Calculated properties

formula, functional, remark, defect segregation energy with respect to bulk TiN (negative = bound) [eV]
diffusion of the pair of substitutional Cu and a vacancy on Ti sites along the Σ5 (210)[001] symmetric tilt grain boundary in rock-salt TiN, RPBE, not checked against measurements, -1.17